First-principles data

Calculations on O2 on a monolayer of Zn on Ir(111), bare with PET-MAD (a learned potential) yield a O2 dissociation barrier of 0.00 eV and a O2 dissociative adsorption energy of -6.62 eV.

Calculations on silicon contacted by amorphous Ni$_{0.50}$Si$_{0.50}$ (sample 1) with B in place of Si at site 3 of plane 3 (4 neighboring Si atoms) with r2SCAN (VASP, relaxed) yield a segregation energy from the bulk of -0.277 eV, a shift of the electron barrier of 0.360 eV and a volume added by the dopant of -10.0 Å³.

With r2SCAN (VASP, relaxed), we obtain for silicon contacted by amorphous Ti$_{0.50}$Si$_{0.50}$ (sample 23) with B in place of Si at site 1 of plane 4 (4 neighboring Si atoms) a segregation energy from the bulk of -0.415 eV, a shift of the electron barrier of 0.624 eV and a volume added by the dopant of -11.2 Å³.

With PET-MAD (a learned potential), we obtain for O hopping along Ge(for Si⁰)-Si²⁺-O at a Si(001)/SiO2 interface, model B (entry 30: Si-Si 2.37 Å, Si-O-Si 143°) at +3.0% strain an energy change in the hop of 4.70 eV and a migration barrier of 4.88 eV.

With HSE06, we obtain for oxygen diffusion via Si⁰–Si²⁺–O at the +2.0% strained Si(001)/SiO$_{2}$ interface (model B, entry 35, d(Si–Si) = 2.42 Å, ∠Si–O–Si = 145°) a formation energy relative to the atom in crystalline Si of -1.78 eV, an energy change in the hop of 5.96 eV and a migration barrier of 6.76 eV.

With PET-MAD (a learned potential), we obtain for a Σ9(114) grain boundary in Mo with S at interstitial site 1, C at interstitial site 3 and S at the tight substitutional site a segregation energy per defect of -1.79 eV and an excess volume of 1.49 Å.

Calculations on a Σ13(510) grain boundary in W with substitutional S at the loose site with r2SCAN (our DFT code, on a learned potential's structure) yield a specific resistance of 1.420 fΩ m².

Calculations on a Σ5(210) grain boundary in Cu with S in hole 1 and O in hole 2 with PET-MAD (a learned potential) yield a segregation energy per defect of -0.957 eV, a boundary energy of -1.18 J/m² and an excess volume of 2.80 Å.

With LDA (SIESTA, on a learned potential's structure, single-ζ), we obtain for a (11$\bar{2}$4) grain boundary in Ru with a vacancy at the tight site a specific resistance of 0.7204 fΩ m².

With kinetic Monte Carlo on r2SCAN (our DFT code), we obtain for oxygen on a monolayer of Pd on Ru(0001), after 1000 L of O2 at 450 K an oxygen coverage of 0.001 ML.

Calculations on Si hopping along O-Si⁴⁺-O at a Si(001)/SiO2 interface, model A (around 28: Si-O-Si 148° and 148°) at +0.7% strain with PET-MAD (a learned potential) yield an energy change in the hop of -0.403 eV and a migration barrier of 0.866 eV.

With r2SCAN (VASP, relaxed, k points: 4, spin orbit: False), we obtain for In for Si in plane 3 (site 1, with 4 Si as neighbours) at a contact of amorphous Ti0.50Si0.50 on Si, sample 3 a segregation energy from the bulk of -1.24 eV, a shift of the electron barrier of 0.273 eV and a volume added by the dopant of 10.1 Å³.

With PET-MAD (a learned potential), we obtain for H diffusion via the O–Al–O path in a-SiO$_{2}$ (Al on the Si⁴⁺ site, model A, around site 12, ∠Si–O–Si = 123° and 154°, strain ε = -4.0%) an energy change in the hop of 0.388 eV and a migration barrier of 0.774 eV.

With LDA (SIESTA, relaxed, single-ζ), we obtain for a Σ5(210) grain boundary in Co with H in hole 2 and P for its tight atom a specific resistance of 0.8245 fΩ m².

With r2SCAN (VASP, relaxed, spin orbit: False), we obtain for the B dopant occupying Si site 4 in plane 2 of an amorphous Hf$_{0.50}$Si$_{0.50}$ contact to Si (1 Hf and 4 Si nearest neighbors, sample 1) a segregation energy from the bulk of -0.592 eV, a shift of the electron barrier of 0.319 eV and a volume added by the dopant of -10.3 Å³.

With PET-MAD (a learned potential), we obtain for Ge diffusion along Si¹⁺–O–Si⁴⁺ at the Si(110)/SiO$_{2}$ interface (model D, crossing 16, Si–O–Si angle 140°) a formation energy relative to the atom in crystalline Si of 2.99 eV and an energy change in the hop of 0.134 eV.

With PET-MAD (a learned potential), we obtain for a Σ13(510) grain boundary in Mo with S in hole 1 and O in hole 2, in a 2-fold cell a segregation energy per defect of -2.50 eV and an excess volume of 0.490 Å.

Calculations on a Σ5(310) grain boundary in Cu with C in hole 1 with r2SCAN (CP2K, on a learned potential's structure) yield a specific resistance of 0.6111 fΩ m².

With kinetic Monte Carlo on PET-MAD (a learned potential), we obtain for chemisorbed oxygen on Nb(110) dosed at 700 K with 3 L of O$_{2}$ an oxygen coverage of 0.51 ML.

Calculations on the cobalt Σ5(210) boundary with an interstitial sulfur impurity at site #1 with PET-OMATPES (a learned potential) yield a segregation energy per defect of -2.13 eV, a boundary energy of -0.974 J/m² and an excess volume of 0.799 Å.

With PET-MAD (a learned potential), we obtain for the oxygen left on a one-atom-thick ruthenium overlayer on the (0001) face of rhenium by an exposure of 14 L to O$_{2}$ at 400 K an adsorption energy of the last O atoms of -1.97 eV and a mean O adsorption energy of -3.16 eV.

Calculations on Mo Σ11(332) GB + H (interstitial, site 1) with PET-MAD (a learned potential) yield a segregation energy per defect of -0.609 eV, a boundary energy of 1.37 J/m² and an excess volume of 0.202 Å.

Calculations on the O–Si(IV)–O jump of carbon around site 1 (∠Si–O–Si = 119° and 138°) in model A of amorphous SiO$_{2}$ strained by +0.2% with PET-MAD (a learned potential) yield an energy change in the hop of 0.801 eV and a migration barrier of 2.67 eV.

Calculations on Sn for Si in plane 4 (site 2, with 4 Si as neighbours) at a contact of amorphous Ti0.33(Si,Ge)0.67 on Si0.5Ge0.5, sample 3 with r2SCAN yield a volume added by the dopant of 7.59 Å³, an energy left once the dopant is taken out of 0.00012 eV and a volume change left once the dopant is taken out, in size of 0.13 Å³.

With PET-MAD (a learned potential), we obtain for an O adlayer on a monolayer Mo film on Pt(111) under an imposed strain of +7% a O adsorption energy at 1/4 ML of -6.09 eV, a O adsorption energy from 1/4 to 1/2 ML of -5.82 eV, a O adsorption energy from 1/2 to 1 ML of -4.95 eV and a upright O vibration at 1/4 ML of 480 cm⁻¹.

With PET-MAD (a learned potential), we obtain for oxygen on Rh(111), after 300 L of O2 at 600 K an adsorption energy of the last O atoms of -1.60 eV and a mean O adsorption energy of -2.47 eV.

Calculations on a Σ3 (110) twist grain boundary in Mo with C at interstitial site 2 with r2SCAN (our DFT code, on a learned potential's structure, coarse mesh) yield a segregation energy per defect of -1.17 eV.

Calculations on a Σ3(111) grain boundary in Cu with O in hole 3, in a 3-fold cell with r2SCAN (CP2K, on a learned potential's structure) yield a specific resistance of 1.838 fΩ m².

Calculations on silicon contacted by amorphous Ni$_{0.50}$Si$_{0.50}$ (sample 3) with Sb in place of Si at site 1 of plane 3 (4 neighboring Si atoms) with PET-MAD (a learned potential, unrelaxed) yield a segregation energy from the bulk of -0.032 eV.

With OrbMol (a learned potential, on PBE0 structures), we obtain for the pathway for CFI insertion into the H$_{3}$Si-OH bond a binding energy of the complex of 10.51 kJ/mol and an insertion barrier of 13.52 kJ/mol.

With r2SCAN, we obtain for a (11$\bar{2}$3) GB in ruthenium decorated with S in void 2 and missing its loosely packed Ru atom a segregation energy per defect of -2.78 eV, a boundary energy of 0.274 J/m², an excess volume of 0.650 Å and a specific resistance of 0.902 fΩ m².

With r2SCAN (VASP, relaxed), we obtain for the antimony atom replacing germanium at site 4 (atomic plane 3, 4 Si in the first coordination shell) in sample 2 of the junction between Si$_{0.5}$Ge$_{0.5}$ and amorphous Ni$_{0.50}$(Si,Ge)0.50 a segregation energy from the bulk of -0.691 eV, a shift of the electron barrier of -0.600 eV and a volume added by the dopant of 7.83 Å³.